Computed values

PBEsol+DMFT at 600 K run on VS (P63/mmc), double counting: following, kelvin: 600 finished: DMFT magnetic-ion character of the band-edge states (lesser of the two edge values, 0 if there is no gap or a broad band defines it) = 88 %
PBEsol+DMFT at 600 K with J = 0.44 eV and a fixed double counting run on pyrite CoS2, j: 0.44, double counting: fixed, kelvin: 600 finished: DMFT magnetic-ion character of the band-edge states (lesser of the two edge values, 0 if there is no gap or a broad band defines it) = 0.0 %
PBEsol+DMFT at 600 K with U = 9.8 eV run on Li1 Ni1 O2 (I41/a), u: 9.8, double counting: following, kelvin: 600 finished: DMFT magnetic-ion character of the band-edge states (lesser of the two edge values, 0 if there is no gap or a broad band defines it) = 47 %
PBEsol+DMFT at 600 K run on orthorhombic perovskite LaMnO3, double counting: following, kelvin: 600 finished: DMFT magnetic-ion character of the band-edge states (lesser of the two edge values, 0 if there is no gap or a broad band defines it) = 0.0 %
PBEsol+DMFT at 600 K with a fixed double counting run on Al1 Fe1 Ni1 Ti1 (P4/nmm), double counting: fixed, kelvin: 600 finished: DMFT magnetic-ion character of the band-edge states (lesser of the two edge values, 0 if there is no gap or a broad band defines it) = 0.0 %
PBEsol+DMFT at 600 K with a fixed double counting run on corundum-type Ti2O3 (R-3c), double counting: fixed, kelvin: 600 finished: DMFT magnetic-ion character of the band-edge states (lesser of the two edge values, 0 if there is no gap or a broad band defines it) = 0.0 %
PBEsol+DMFT at 600 K with a fixed double counting run on Cu1 Ni3 (Pm-3m), double counting: fixed, kelvin: 600 finished: DMFT magnetic-ion character of the band-edge states (lesser of the two edge values, 0 if there is no gap or a broad band defines it) = 0.0 %
PBEsol+DMFT at 600 K with a fixed double counting run on Co4 Ga2 W1 Zr1 (P4/mmm), double counting: fixed, kelvin: 600 finished: DMFT magnetic-ion character of the band-edge states (lesser of the two edge values, 0 if there is no gap or a broad band defines it) = 0.0 %